Calculated properties

Within r2SCAN + transition-state theory, oxygen vacancy (V_O) in amorphous indium gallium zinc oxide with In:Ga:Zn = 1:2:1 (independent structural model 7 with 171 atoms) (remark: a learned potential made the glass; not checked against measurements) is found to have a log10 of the defect's diffusivity in cm²/s (at 100 °C, Fermi level at the conduction band minimum, with trapping at charge 0) of -25.3, a log10 of the defect's diffusivity in cm²/s (at 200 °C, Fermi level at the conduction band minimum, with trapping at charge 0) of -20.3, a log10 of the defect's diffusivity in cm²/s (at 300 °C, Fermi level at the conduction band minimum, with trapping at charge 0) of -17.0 and a log10 of the defect's diffusivity in cm²/s (at 400 °C, Fermi level at the conduction band minimum, with trapping at charge 0) of -14.8.
Within DFT (r2SCAN), an O atom (bonded to 4 In; 3.06 Å from the defect) at an O vacancy (charge 0; the missing O was bonded to 3 In; nearest metals In at 1.7 Å, In at 1.9 Å, In at 2.3 Å, In at 3.1 Å and Ga at 3.3 Å) in non-crystalline In–Ga–Zn oxide with [In]:[Ga]:[Zn] = 2:1:1 (remark: not checked against measurements; a learned potential made the glass; with the core hole its sign may differ) is found to have an initial-state O 1s binding-energy shift (relative to its element's mean in the defect-free film) of -0.20 eV and an initial-state O 1s binding-energy shift (relative to the same atom without the defect) of 0.03 eV.
A Si atom (in F3Si; bonded to 3 F, and to Mo of the surface) of reacted SiF4 (split into F3Si (on Mo) and F (on Mo)) on bare Mo(110) (coverage 0.89 per nm²) was studied in PBEsol ΔSCF on r2SCAN+rVV10 geometries (remark: not checked against measurements; other products may be lower), where its core-level Si 2p3/2 binding-energy shift (relative to Si bonded to 4 F in gaseous SiF4, after adding the adsorbate-free surface's work function) equals -5.13 eV.
Within DFT (PBEsol), polar orthorhombic (Pca21) ZrO2 with La on 6.25% of the cation sites, Y on 6.25% of the cation sites and compensating vacancies on 3.12% of the O sites (stress-free, one quasi-random Zr28La2Y2O62 cell) (remark: not checked against measurements; the polar phase is strongly distorted) is found to have a mean optical permittivity of 5.34.
a free-standing (110) film of 16 cation layers cut from zinc blende (F-43m) GaN (indexed with a = 4.5 Å, b = 4.5 Å, c = 4.5 Å, no adsorbates) was studied in r2SCAN+rVV10 (remark: not checked against measurements), where its mean bond length in cation layer 7 (counted from the surface, mean of both faces) equals 1.948 Å and its mean bond length in cation layer 8 (counted from the surface, mean of both faces) equals 1.948 Å.
Sn(OH)3–OSn(OH)3 + H3O⁺(aq) (Sn–O acid hydrolysis, SnO2 cluster model) (6 more waters included explicitly, 1 mol dm⁻³ etchant, proceeds by hydrolysis) was studied in ωB97M-V/SMD//B3LYP-D4 (remark: this method missed its lab check; the metal has fewer neighbors than in many solids, so may react far more easily than its film; the metal may hold too few waters; ωB97M-V's barriers on metals are below measured ones; forms with a further bridge, which can be much lower, were left out), where its gas-phase electronic part of the Gibbs energy barrier at 25 °C equals 98.4 kJ/mol, its continuum solvation part of the Gibbs energy barrier at 25 °C equals -54.0 kJ/mol, its zero-point part of the Gibbs energy barrier at 25 °C equals -1.0 kJ/mol, its thermal enthalpy part of the Gibbs energy barrier at 25 °C equals -0.4 kJ/mol and its entropic (-TΔS) part of the Gibbs energy barrier at 25 °C equals -0.4 kJ/mol.
Within DFT (LDA), anatase TiO2 with 1 Gd for Ti and 1 Ta for Ti in 8 formula units (lowest arrangement found, stress-free, space group P1, the ideal anatase cell's axes a ≤ b) (remark: not checked against measurements) is found to have a lattice constant a of 3.746 Å, a lattice constant b of 3.791 Å, a lattice constant c of 10.131 Å, a volume per formula unit of 35.96 Å³ and a largest deviation of a cell angle from 90° of 1.0 degrees.
A C atom (in C3H8N; bonded to 3 H and N) of the adsorbed product of the step Si-H* + Hf(NEtMe)4 → Si-NEtMe* + HfH(NEtMe)3 on hydrogen-passivated Si(100)-2×1 surface with a single H on every dimer atom (surface concentration Γ = 0.85 nm⁻²) was studied in r2SCAN on r2SCAN+rVV10 geometries (remark: the product may have lower forms), where its Bader charge of C (ground state) equals 0.37 e, its Bader charge of C (with the core hole, counting its charge) equals -0.77 e and its adsorbate's gain of Bader electrons with the core hole (which overstates the charge transfer) equals 0.18.
The vacancy–hydrogen complex (v_As–H_i) in zinc-blende GaAs (charge +2, atom: Ga with 1 H at 1.61 Å and 3 As at 2.46 Å, 1.6 Å from the defect) was studied in HSE06 ΔSCF on r2SCAN geometries (remark: such values missed their lab check, which had only other elements; one k-point can split like atoms by about 0.3 eV), where its core-level Ga 2p binding-energy shift (relative to the perfect crystal) equals 0.33 eV.
Within PBE0-D3(BJ)//ωB97X-D3(BJ), the gas-phase ligand exchange Co(CH2CHCH2)(CO)3 + Si2H6 → CoH(CO)3 + CH2CHCH2SiH2SiH3 (remark: not checked against measurements; DFT didn't confirm the whole path; a structure keeps a stray imaginary mode; part of the path wasn't followed, so the barrier may be higher) is found to have a transition-state enthalpy at 298 K (relative to the separated reactants, singlet path) of 118.3 kJ/mol.
Within RPBE//rev-vdW-DF2, an adlayer of CH3O on Ni(111) (0.85 nm² cell) (remark: not checked against measurements; the surface itself rearranges; at best metastable in rev-vdW-DF2; a forced packing, past saturation) is found to have a mean formation energy per adsorbate (11.8 per nm², against CH4(g), H2O(g) and H2(g)) of 2.65 eV.
Within transition-state theory on rev-vdW-DF2//r2SCAN+rVV10, the reaction Hhfac → hfac* + H* (by O-H scission, opening one of the surface's Si-O bonds; Hhfac = hexafluoroacetylacetone (enol)) on amorphous SiO2 with 4.1 OH per nm² (1.45 nm² cell, gas at 10 Pa) (remark: this method missed its lab check on sticking probabilities; one patch of a glass that a learned potential made; the product can fall back, so it assumes a further step that takes 1 s; the slab has a lower form; with estimated vibrations) is found to have a log10 of the net rate per site in s⁻¹, ignoring competing reactions (150 °C) of -16.6, a log10 of the net rate per site in s⁻¹, ignoring competing reactions (250 °C) of -16.6, a log10 of the net rate per site in s⁻¹, ignoring competing reactions (350 °C) of -16.6 and a log10 of the net rate per site in s⁻¹, ignoring competing reactions (450 °C) of -16.6.
the reactant complex (RC) of the protolysis Al(CH3)3(g) + H2O2(g) → Al(CH3)2(OOH)(g) + CH4(g) (singlet state) was studied in ωB97X-D3(BJ), where its entropy at 298 K and 1 bar relative to the separated reactants equals -155.3 J/(mol K) and its total Hirshfeld charge on the first reactant's atoms equals -0.21 e.
a 5-layer stack of BN in Ab Bc Ca Ab Ca stacking (site letters run upward through the stack, cations lowercase and anions uppercase) was studied in HSE06 on r2SCAN+rVV10 geometries (remark: not checked against measurements), where its conduction band minimum relative to the vacuum above (at M) equals -1.005 eV, its share of the conduction band minimum on layer 1 from the bottom equals 4 %, its share of the conduction band minimum on layer 2 from the bottom equals 16 %, its share of the conduction band minimum on layer 3 from the bottom equals 31 %, its share of the conduction band minimum on layer 4 from the bottom equals 43 % and its share of the conduction band minimum on layer 5 from the bottom equals 7 %.
Within r2SCAN+rVV10, a gain peak (mostly the N-H stretch of hydrogen-bonded NH2 bonded to two Si) in the infrared difference spectrum (after less before, reacting groups only, field normal to the surface, 20 cm-1 line width) of the step N-H* + MoCl5 → N-MoCl4* + HCl on β-Si3N4(0001) with 6.0 NH2/nm² and 6.0 NH/nm² (1.5 nm² supercell) (remark: not checked against measurements; the product may have lower forms) is found to have an infrared intensity gained (per cell, as that of one line of the same height) of 89 km/mol.
A Ga atom (bonded to 4 O at 1.86 to 1.91 Å) in non-crystalline In–Ga–Zn oxide with [In]:[Ga]:[Zn] = 3:1:1 (defect-free quenched configuration #1) was studied in LAK on r2SCAN geometries (remark: such values missed their lab check; a learned potential made the glass; the sign means little, as η is near 1), where its quadrupole coupling C_Q of ⁷¹Ga equals -8.8 MHz.